When the etch step (*O)2SiF2 + HCl(g) + NH3(g) → (*O)SiClF2 + *OH + NH3(g) (HCl breaking the Si-O back bond, with NH3 as the proton's relay; once the site has reacted with 1 HF) on amorphous SiO2 with 4.1 OH per nm² (at the Si that starts bonded to F at 1.57, F at 1.58, O at 1.60 and O at 1.61 Å, whose 1.61 Å bond breaks, 1.45 nm² cell) is calculated with r2SCAN+rVV10 (remark: one patch of a glass that a learned potential made; one site of one small amorphous model; the saddle covers only a later part of the step; the surface is metastable, as it has a lower form; charges from the smooth valence density), the Bader charge of the reacting Si atom at the transition state is 3.21 e, the Bader charge of the reacting O atom at the transition state is -1.50 e, the Bader charge of the reacting Cl atom at the transition state is -0.76 e and the Bader charge of the reacting N atom at the transition state is -1.30 e.

When an inhibitor layer of diethyl sulfide (bound by Et2S → C4H9S* + ½ H2) on bare Cu(111) (1.48 nm² cell) is calculated with RPBE//r2SCAN+rVV10 (remark: r2SCAN+rVV10 missed its lab check on layers' densities and losses; the full layer is unfavourable at 200 °C and 100 Pa), the saturation coverage (until sites run out or further molecules gain over 0.5 eV less than the first) is 2.7 molecules per nm².